With DFT-LDA, we obtain for Lu-doped wurtzite GaN with Lu on 16.7% of cation sites (zero external stress, single Ga40Lu8N48 SQS cell, lowest-lying free (unconstrained) switching path found, 48-f.u. cell) (remark: not checked against measurements) a polarisation switching barrier of 99.8 meV per formula unit. Calculations on polar Pca2₁ ZrO2 containing Ca on 3.12% of cation sites together with compensating O-site vacancies on 1.56% of O sites (zero external stress, one special quasi-random Zr31CaO63 cell, domain-wall-free switching with interchange of the spacer and polar layers) with r2SCAN meta-GGA (remark: not checked against measurements) yield a polarisation switching barrier of 39.2 meV per formula unit, an E_reversed − E_initial (dopants fixed in place) of 17.4 meV per formula unit and a spontaneous polarization Ps (half the switched charge along c) of 47.0 μC/cm2. With HSE06 on r2SCAN+rVV10 geometries, we obtain for polar Pca2₁ Hf0.5Zr0.5O2 containing Sb on 12.5% of cation sites together with compensating O-site vacancies on 3.12% of O sites (zero external stress, single Hf14Zr14Sb4O62 SQS cell, lowest-lying free (unconstrained) switching path found, 32-f.u. cell) (remark: not checked against measurements) a polarisation switching barrier of 31.9 meV per formula unit. With r2SCAN+rVV10, we obtain for ZrO2 (Pca2₁) doped with Ce at 6.25% of the cation sublattice ((001) film, -1% biaxial strain, one Zr30Ce2O64 SQS, lowest-barrier unconstrained switching path found, 32 f.u.) (remark: not checked against measurements) a polarisation switching barrier of 31.7 meV per formula unit. With r2SCAN+rVV10, we obtain for wurtzite AlN with Nd on 25% of the cation sites (stress-free, one quasi-random Al36Nd12N48 cell, lowest unconstrained path found for polarization reversal in 48 formula units) (remark: not checked against measurements) a polarisation switching barrier of 58.3 meV per formula unit. With DFT-LDA, we obtain for B-doped wurtzite GaN with B on 4.17% of cation sites ((0001) film, 0% biaxial strain, one Ga46B2N48 SQS, lowest-barrier unconstrained switching path found, 48 f.u.) (remark: not checked against measurements) a polarisation switching barrier of 116.3 meV per formula unit. Calculations on wurtzite Al0.75Sc0.25N with La on 16.7% of the cation sites ((0001) film at -2% biaxial strain, one quasi-random Al28Sc12La8N48 cell, uniform polarization reversal through the layered hexagonal structure) with HSE06 on r2SCAN+rVV10 geometries (remark: not checked against measurements) yield a polarisation switching barrier of 385.6 meV per formula unit. Calculations on polar orthorhombic (Pca21) Hf0.5Zr0.5O2 with La on 12.5% of the cation sites, Ti on 6.25% of the cation sites and compensating vacancies on 3.12% of the O sites (stress-free, one quasi-random Hf13Zr13La4Ti2O62 cell, lowest unconstrained path found for polarization reversal in 32 formula units) with HSE06 on r2SCAN+rVV10 geometries (remark: not checked against measurements) yield a polarisation switching barrier of 41.8 meV per formula unit. Calculations on Gd-doped wurtzite Ga0.75Sc0.25N with Gd on 4.17% of cation sites (zero stress, single Ga34Sc12Gd2N48 SQS, homogeneous polarization switching via the nonpolar h-BN-like phase) with r2SCAN meta-GGA (remark: not checked against measurements) yield a polarisation switching barrier of 260.1 meV per formula unit and an E_reversed − E_initial (dopants fixed in place) of 4.6 meV per formula unit. Calculations on Gd-doped wurtzite AlN with Gd on 8.33% of cation sites ((0001) film, +3% biaxial strain, one Al44Gd4N48 SQS, lowest-barrier unconstrained switching path found, 48 f.u.) with DFT-LDA (remark: not checked against measurements) yield a polarisation switching barrier of 62.1 meV per formula unit. With r2SCAN meta-GGA, we obtain for wurtzite AlN with Sc on 33.3% of the cation sites ((0001) film at -3% biaxial strain, one quasi-random Al32Sc16N48 cell, lowest unconstrained path found for polarization reversal in 48 formula units) (remark: not checked against measurements) a polarisation switching barrier of 63.2 meV per formula unit. With HSE06 on r2SCAN+rVV10 geometries, we obtain for Gd-doped wurtzite GaN with Gd on 8.33% of cation sites (zero stress, single Ga44Gd4N48 SQS, homogeneous polarization switching via the nonpolar h-BN-like phase) (remark: not checked against measurements) a polarisation switching barrier of 424.7 meV per formula unit. With HSE06 on r2SCAN+rVV10 geometries, we obtain for w-GaN with 6.25% Zr and 2.08% compensating vacancies on the cation sublattice (zero external stress, single Ga44Zr3N48 SQS cell, lowest-lying free (unconstrained) switching path found, 48-f.u. cell) (remark: not checked against measurements) a polarisation switching barrier of 94.7 meV per formula unit. Calculations on polar orthorhombic (Pca21) ZrO2 with Sc on 3.12% of the cation sites and Ta on 3.12% of the cation sites (stress-free, one quasi-random Zr30ScTaO64 cell, uniform polarization reversal through the tetragonal structure) with HSE06 on r2SCAN+rVV10 geometries (remark: not checked against measurements) yield a polarisation switching barrier of 41.7 meV per formula unit. With HSE06 on r2SCAN+rVV10 geometries, we obtain for Ga,Sc-codoped polar orthorhombic (Pca2_1) Hf0.5Zr0.5O2 with Ga on 3.12% and Sc on 3.12% of the cation sites and compensating vacancies on 1.56% of the O sites (0 GPa, one Hf15Zr15GaScO63 quasirandom supercell, spatially uniform +P to −P switching, tetragonal pathway) (remark: not checked against measurements) a polarisation switching barrier of 47.6 meV per formula unit. Calculations on w-AlN with 25% Y on the cation sublattice, ordered as complete columns parallel to c (unstressed, Al36Y12N48 simulation cell, collective (uniform) polarization switching through a layered hexagonal intermediate structure) with DFT (PBEsol) (remark: not checked against measurements) yield a polarisation switching barrier of 256.2 meV per formula unit and an E_reversed − E_initial (dopants fixed in place) of 0.0 meV per formula unit.